First-principles data

wurtzite ZnO doped with 25% Ca on the cation sites, (0001) growth plane, -3% biaxial strain, one quasi-random Zn36Ca12O48 simulation cell, free of domain walls by r²SCAN (remark: not checked against measurements) => elastic constant C11 168 GPa, elastic constant C12 114 GPa, elastic constant C13 104 GPa, elastic constant C33 188 GPa, elastic constant C44 23 GPa
polar orthorhombic (Pca21) ZrO2 with Sc on 6.25% of the cation sites and compensating vacancies on 1.56% of the O sites, (111) film at -3% biaxial strain, one quasi-random Zr30Sc2O63 cell, single domain, axis 1 the long one and 3 along the polarization as counted from fluorite by r²SCAN (remark: not checked against measurements) => elastic constant C11 405 GPa, elastic constant C22 397 GPa, elastic constant C33 390 GPa, elastic constant C23 138 GPa, elastic constant C13 140 GPa, elastic constant C12 180 GPa
wurtzite Al0.67Sc0.33N with 6.25% Zn on the cation sublattice compensated by V_N on 2.08% of N sites, unstressed single-domain crystal, disorder represented by a single Al29Sc16Zn3N47 quasirandom cell by r²SCAN+rVV10 (remark: not checked against measurements) => elastic constant C11 287 GPa, elastic constant C12 141 GPa, elastic constant C13 126 GPa, elastic constant C33 197 GPa, elastic constant C44 90 GPa
Ti-alloyed polar Pca2₁ Hf0.5Zr0.5O2 with Ti on 6.25% of cation sites, single-domain (111) epitaxial film at -2% in-plane biaxial strain, single Hf15Zr15Ti2O64 SQS, 1 ∥ long axis, 3 ∥ polarization defined relative to the fluorite phase by LDA (remark: not checked against measurements) => elastic constant C11 454 GPa, elastic constant C22 416 GPa, elastic constant C33 380 GPa, elastic constant C23 142 GPa, elastic constant C13 148 GPa, elastic constant C12 196 GPa
wurtzite ZnO doped with 50% Cd on the cation sites, unstressed single-domain crystal, disorder represented by a single Zn24Cd24O48 quasirandom cell by r²SCAN (remark: not checked against measurements; the gap is narrow, which makes responses unsure) => elastic constant C11 164 GPa, elastic constant C12 113 GPa, elastic constant C13 102 GPa, elastic constant C33 149 GPa, elastic constant C44 26 GPa
wurtzite AlN alloyed with Ca and Si at 8.33% and 8.33% of the cation sites, respectively, (0001) growth plane, +2% biaxial strain, one quasi-random Al40Ca4Si4N48 simulation cell, free of domain walls by r²SCAN (remark: not checked against measurements) => elastic constant C11 321 GPa, elastic constant C12 105 GPa, elastic constant C13 106 GPa, elastic constant C33 285 GPa, elastic constant C44 113 GPa
wurtzite Ga0.75Sc0.25N doped with 16.7% Al on the cation sites, unstressed single-domain crystal, disorder represented by a single Ga28Sc12Al8N48 quasirandom cell by PBEsol (remark: not checked against measurements) => elastic constant C11 292 GPa, elastic constant C12 138 GPa, elastic constant C13 118 GPa, elastic constant C33 250 GPa, elastic constant C44 79 GPa
wurtzite AlN alloyed with Mg and Zr at 8.33% and 8.33% of the cation sites, respectively, (0001) growth plane, -3% biaxial strain, one quasi-random Al40Mg4Zr4N48 simulation cell, free of domain walls by PBEsol (remark: not checked against measurements) => elastic constant C11 368 GPa, elastic constant C12 172 GPa, elastic constant C13 121 GPa, elastic constant C33 357 GPa, elastic constant C44 80 GPa
polar orthorhombic Hf0.5Zr0.5O2 whose cation sites are 12.5% Al and 6.25% Ce, with 3.12% of the O sites vacant to compensate, unstressed, one Hf13Zr13Al4Ce2O62 special quasi-random structure, single-domain, long axis labelled 1, positive 3 along the polarization relative to the fluorite parent phase by r²SCAN (remark: not checked against measurements; the polar phase is strongly distorted) => elastic constant C11 279 GPa, elastic constant C22 334 GPa, elastic constant C33 346 GPa, elastic constant C23 108 GPa, elastic constant C13 80 GPa, elastic constant C12 104 GPa
wurtzite GaN doped with 16.7% In on the cation sites, (0001) growth plane, +3% biaxial strain, one quasi-random Ga40In8N48 simulation cell, free of domain walls by r²SCAN (remark: not checked against measurements) => elastic constant C11 280 GPa, elastic constant C12 86 GPa, elastic constant C13 85 GPa, elastic constant C33 301 GPa, elastic constant C44 91 GPa
wurtzite GaN doped with 50% Sc on the cation sites, (0001) growth plane, +3% biaxial strain, one quasi-random Ga24Sc24N48 simulation cell, free of domain walls by r²SCAN (remark: not checked against measurements) => elastic constant C11 248 GPa, elastic constant C12 137 GPa, elastic constant C13 119 GPa, elastic constant C33 122 GPa, elastic constant C44 102 GPa
wurtzite Al0.75Sc0.25N with 12.5% Zn on the cation sublattice compensated by V_N on 4.17% of N sites, unstressed single-domain crystal, disorder represented by a single Al30Sc12Zn6N46 quasirandom cell by PBEsol (remark: not checked against measurements) => elastic constant C11 257 GPa, elastic constant C12 129 GPa, elastic constant C13 110 GPa, elastic constant C33 174 GPa, elastic constant C44 84 GPa
wurtzite ZnO alloyed with Li and Ga at 25% and 25% of the cation sites, respectively, unstressed single-domain crystal, disorder represented by a single Zn24Li12Ga12O48 quasirandom cell by LDA (remark: not checked against measurements) => elastic constant C11 174 GPa, elastic constant C12 92 GPa, elastic constant C13 83 GPa, elastic constant C33 183 GPa, elastic constant C44 39 GPa
wurtzite ZnO doped with Ga (8.33% of cation sites), charge-compensated by cation vacancies (4.17% of cation sites), unstressed single-domain crystal, disorder represented by a single Zn42Ga4O48 quasirandom cell by r²SCAN+rVV10 (remark: not checked against measurements) => elastic constant C11 191 GPa, elastic constant C12 117 GPa, elastic constant C13 102 GPa, elastic constant C33 196 GPa, elastic constant C44 36 GPa
wurtzite ZnO doped with 16.7% Cd on the cation sites, unstressed single-domain crystal, disorder represented by a single Zn40Cd8O48 quasirandom cell by r²SCAN+rVV10 (remark: not checked against measurements) => elastic constant C11 194 GPa, elastic constant C12 128 GPa, elastic constant C13 115 GPa, elastic constant C33 196 GPa, elastic constant C44 32 GPa
wurtzite GaN alloyed with Mg and Hf at 8.33% and 8.33% of the cation sites, respectively, (0001) growth plane, +2% biaxial strain, one quasi-random Ga40Mg4Hf4N48 simulation cell, free of domain walls by r²SCAN+rVV10 (remark: not checked against measurements) => elastic constant C11 295 GPa, elastic constant C12 111 GPa, elastic constant C13 99 GPa, elastic constant C33 286 GPa, elastic constant C44 92 GPa